Calculated properties

With r2SCAN meta-GGA, we obtain for cubic AlRu (Pm-3m) (tensile loading in the [210] direction, uniaxial stress state) a transverse strain (perpendicular to the load and to [001], at 15% tensile strain) of -3.1 %.
With LDA on r2SCAN+rVV10 geometries, we obtain for an unsupported (101) nanosheet comprising 8 cationic layers of orthorhombic Pca21-HfO2 (polar along c, each face carrying 1 × 2 Cl in place of 1 O per 36 Å²) (remark: not checked against measurements; includes the effect of the field from its faces' net charge; it may have no barrier to the lower form; only metastable) an excess energy per surface area (mean of both faces, relative to the crystal and free HCl and H2O at 0 K) of 1.010 J/m² and an energy relative to the bulk monoclinic (P21/c) phase and free HCl and H2O at 0 K of 335.4 meV per cation.
Calculations on COOH adsorbed on the Mo(110) surface with 2.3 preadsorbed EtCp ligands per nm² (lateral cell area: 1.75 nm²) with rev-vdW-DF2 yield a shortest bond from adsorbate O to surface Mo of 2.16 Å, a shortest bond from adsorbate C to surface Mo of 2.10 Å, a longest O-C bond length within the adsorbate of 1.37 Å and a O-H bond length within the adsorbate of 0.98 Å.
With LAK on r2SCAN geometries, we obtain for a Zn atom (with a share of the trapped electrons; neighbours O at 2.00, 2.02 and 2.03 Å; nearest metal Ga at 2.46 Å; 1.57 Å from the defect) at an O vacancy (charge 0; the missing O was bonded to 1 In, 1 Ga and 1 Zn; nearest metals Ga at 1.4 Å, Zn at 1.6 Å, In at 2.1 Å, Zn at 3.3 Å and Zn at 3.4 Å) in amorphous In-Ga-Zn oxide (In:Ga:Zn = 5:1:3) (remark: such values missed their lab check; a learned potential made the glass) a quadrupole coupling C_Q of ⁶⁷Zn of 12.5 MHz and a field-gradient asymmetry η of 0.65.
Calculations on adsorbed CH3CH(CH3)NCCH2 on Ni–Si-terminated NiSi(010) (lattice constants ordered b < a < c) with rev-vdW-DF2 (remark: this method missed its lab check) yield an adsorption energy (negative if bound) of -2.90 eV and a formation energy (against CH4(g), NH3(g) and H2(g)) of 3.26 eV.
With HSE06//r2SCAN+rVV10, we obtain for the reaction 1/2 N2(g) → N(surface) on Ge(100) slab with N surface coverage of 12.5 atoms per square nanometre, built from the bare p(2×2) surface with buckled dimers (A = 1.28 nm² per surface cell) (remark: r2SCAN+rVV10 missed its lab check on metals; a rebuilt layer, which a real surface needn't reach) a mean reaction energy (from zero up to this coverage) of 0.19 eV and a mean reaction energy (from 9.4 per nm² up to this coverage) of 0.03 eV.
With r2SCAN+rVV10, we obtain for the band of the Ga-O stretch of OH bonded to Ga (the lower in wavenumber of 2 such; one mode per cell) at the reacting site after the step O-H* + O-AlMe2* → (O)2AlMe* + CH4 (earlier: AlMe3 monomer binds at O-H and loses Me as CH4) on amorphous InGaZnO4 with 6.9 OH/nm² (A_cell = 1.2 nm²) (remark: one small patch, and a learned potential made the glass; the product may have lower forms) a mean length of the stretching bonds of 1.821 Å.
Calculations on cobalt interstitial in amorphous Ta2O5 (Fermi level at the middle of the band gap) with r2SCAN meta-GGA (remark: not checked against measurements; a learned potential made the glass) yield a most stable charge state of 2 e.
With ωB97M-V/C-PCM//B3LYP-D4, we obtain for cleavage of the Si-C bond in Si(OH)3-CF3 by aqueous HF, a cluster model for as-deposited and plasma-treated low-k dielectrics (3 additional explicit H₂O, etchant at 1 mol L⁻¹, associative reaction path) (remark: this method missed its lab check) a Gibbs energy of the reactant complex relative to the separated reactants (25 °C) of 19.3 kJ/mol, a Gibbs energy of the first transition state relative to the separated reactants (Si-F forms and 2 H transfers, 25 °C) of 37.3 kJ/mol, a Gibbs energy of the intermediate relative to the separated reactants (adduct, 25 °C) of 10.3 kJ/mol, a Gibbs energy of the second transition state relative to the separated reactants (Si-C breaks and 3 H transfers, 25 °C) of 85.9 kJ/mol and a Gibbs energy of the product complex relative to the separated reactants (25 °C) of -116.8 kJ/mol.
With HSE06 ΔSCF, we obtain for an Al atom (bonded to 5 O at 1.77 to 2.04 Å; 2.6 Å from the defect's centre; 2.0 Å into the amorphous Al2O3 from the interface) at an O vacancy with added 2 H (charge 0; 0.2 Å into the Si from the interface) in a stack of Al2O3 on (001) silicon (remark: atoms' shifts narrowly missed their lab check; one small model of the interface; includes a wider rearrangement of the stack; the frozen core made Al's shifts 12% off in test molecules) a core-level Al 2p binding-energy shift (relative to the mean line inside the amorphous Al2O3 without the defect) of -0.09 eV.
Calculations on *CCHCH2CHCCHCHC + *O → *CCHCHCHCCHCHC + *OH on Pt(111) with r2SCAN+rVV10//rev-vdW-DF2 (remark: not checked against measurements) yield a reaction energy (each species adsorbed separately) of 0.25 eV.
With r2SCAN on HSE06 geometries, we obtain for the calcium-magnesium pair (Ca_Ga–Mg_Ga) in wurtzite GaN (P6_3mc) (charge 0, spin 1, about C1 symmetry, nucleus: Ga with 4 N at 1.93 to 1.95 Å, 5.38 Å from the atom with the most spin) a quadrupole coupling eQVzz/h of ⁶⁹Ga of 16.0 MHz and a net spin on the atom (in its Voronoi cell) of -0.007 electrons.
With r2SCAN+rVV10, we obtain for the reaction N(surface) + 1/2 O2(g) → O(surface) + 1/2 N2(g) on initially bare ZrN(100) in which 9.5 N per nm² have been substituted by O (A = 0.84 nm² per surface cell) (remark: not checked against measurements) a mean reaction energy (from zero up to this coverage) of -1.59 eV.
With r2SCAN meta-GGA, we obtain for interstitial Ir in TaSi2 (P6222) (remark: not checked against measurements) a solution energy (against bulk Ir) of 2.59 eV.
Calculations on V_O defect in the interface region of HfO2 on GaN(0001) (a-HfO2/GaN(000-1) N-face, interface 2, 3.5 Å into the a-HfO2, site bonded to 4 Hf) with TASK (remark: one site in one model; shallow levels aren't counted; includes a wider rearrangement of the stack; a nearby site is lower; a lower state of another sort isn't counted; a lower structure may be missing) yield a stable charge across the gap of GaN of 2 e.
With HSE06 on r2SCAN geometries, we obtain for a Zn atom (bonded to 4 O; 3.86 Å from the defect) at an O vacancy holding one H (charge -1; as H on metal; the missing O was bonded to 1 In and 3 Zn; nearest metals Zn at 1.9 Å, Zn at 2.0 Å, Zn at 2.1 Å, In at 2.2 Å and Zn at 3.1 Å) in non-crystalline In-Zn oxide of metal composition In:Zn = 1:3 (remark: such values missed their lab check; a learned potential made the glass; it may ionize in a larger cell; metals trap two of the electrons, and in HSE06 such forms are almost never as stable as charge +1) a quadrupole coupling C_Q of ⁶⁷Zn of 20.2 MHz.
With RPBE on rescaled rev-vdW-DF2 geometries, we obtain for a single Sc_Si defect 4.4 Å beneath the Si-terminated t-MoSi2(112) surface (remark: the same calculation in rev-vdW-DF2 missed its lab check on pure metals) a substitution energy (Sc taken from solid Sc, Si returned to solid Si) of 0.98 eV.
With HSE06 on r2SCAN geometries, we obtain for Li-doped ZnSe (F-43m, 6.25% of Zn sites substituted, 1.4×10²¹ cm⁻³) (neutral dopants in a periodic supercell, undoped r2SCAN lattice parameters, without SOC) (remark: not checked against measurements) a Fermi level below the valence band edge (undoped host with as many holes in rigid bands) of 0.231 eV and a density of states at the Fermi level (undoped host with as many holes in rigid bands) of 9.2e+21 per eV per cm³.
Calculations on the aqueous cleavage of the Ge-O bond of GeH3-OH by F⁻ (3 further explicit waters, etchant at 1 mol/L, associative path) with ωB97M-V/SMD//B3LYP-D4 (remark: this method missed its lab check; no saddle was found, so a constrained structure stands in for it; a structure keeps a stray imaginary mode) yield an electronic energy of the second transition state relative to the separated reactants (Ge-O breaks and H transfer) of 37.1 kJ/mol.
Calculations on a single Co adatom on monolayer h-BN under 1.5% of biaxial tension with transition-state theory on HSE06//r2SCAN+rVV10 with r2SCAN+rVV10's prefactor (remark: the same calculation in r2SCAN+rVV10 missed its lab check on barriers; only a scale, as the barrier is under 3 kT) yield a rate per path of hopping in the easiest direction (25 °C) of 1.2e+12 s⁻¹, a rate per path of hopping in the easiest direction (100 °C) of 1.5e+12 s⁻¹, a rate per path of hopping in the easiest direction (250 °C) of 1.9e+12 s⁻¹ and a rate per path of hopping in the easiest direction (400 °C) of 2.2e+12 s⁻¹.
With DD-RSH-CAM, we obtain for interstitial Si in Zn4SeS3 (P-43m) (an ordered alloy) (remark: a lower state may be missing; the guest may have taken a host atom's site; this method missed its lab check) a transition level above valence band (+4/+2) of 1.41 eV and a transition level below conduction band (+4/+2) of 2.30 eV.
With HSE06 on r2SCAN geometries, we obtain for an O atom (neighbours Ga at 1.87 Å (which has 5 O), Zn at 1.91 Å (5 O), In at 2.15 Å (4 O); 2.62 Å from the defect) at an O vacancy holding one H (charge 0; as H on metal; the missing O was bonded to 2 In and 1 Ga; nearest metals Ga at 2.0 Å, In at 2.1 Å, In at 2.2 Å, In at 3.2 Å and Zn at 3.3 Å) in In-Ga-Zn oxide (amorphous, 1:2:1 metal atomic ratio) (remark: a learned potential made the glass; it may ionize in a larger cell; this form is never the stable one in HSE06) a net s spin on the atom (in its PAW sphere) of 0.003 electrons and a net p spin on the atom (in its PAW sphere) of 0.024 electrons.
With ωB97M-V/C-PCM//B3LYP-D4, we obtain for the acid-assisted hydrolytic rupture of the Si–Cl bond in Si(SiH3)3–Cl (a cluster mimicking halogen-etched silicon) by the H3O⁺ ion in aqueous media (no further explicit waters, etchant at 1 mol/L, direct path with no adduct) (remark: this method missed its lab check; with so few waters the separated reactants lie too high, so the etchant seems too reactive) a Gibbs energy of the reactant complex relative to the separated reactants (25 °C) of 35.8 kJ/mol, a Gibbs energy of the transition state relative to the separated reactants (Si-O forms, Si-Cl breaks and H transfer, 25 °C) of 170.3 kJ/mol and a Gibbs energy of the product complex relative to the separated reactants (25 °C) of 43.5 kJ/mol.
With ωB97M-V//ωB97X-D3(BJ), we obtain for the gas-phase dissociative ionization e⁻ + Mg(SMe)2 → Mg(SMe) + SMe⁺ (rearranged) + 2 e⁻ (remark: not checked against measurements) a thermochemical threshold energy at 0 K of 11.10 eV.